First-principles data

Compound  Case  Method  Remark  Result
polar o-ZrO₂ with 3.12% of the cations replaced by Sr and 1.56% of the O sites left vacant as compensation  clamped to the polar phase's (111) plane at +3% biaxial strain, in its own lowest orientation, one quasi-random Zr31SrO63 cell  r2SCAN+rVV10  -  effective coordination number of Sr 6.3; mean bond length of Sr 2.462 Å; effective coordination number of Zr 6.3; mean bond length of Zr 2.148 Å; effective coordination number of O 3.2; mean bond length of O 2.152 Å
monoclinic (P21/c) Hf0.5Zr0.5O2 with Sr on 3.12% of the cation sites and compensating vacancies on 1.56% of the O sites  clamped to the polar phase's (111) plane at -1% biaxial strain, in its own lowest orientation, one quasi-random Zr16Hf15SrO63 cell  r2SCAN+rVV10  the monoclinic phase is strongly distorted  effective coordination number of Sr 6.2; mean bond length of Sr 2.416 Å; effective coordination number of Hf 6.2; mean bond length of Hf 2.107 Å; effective coordination number of Zr 6.2; mean bond length of Zr 2.130 Å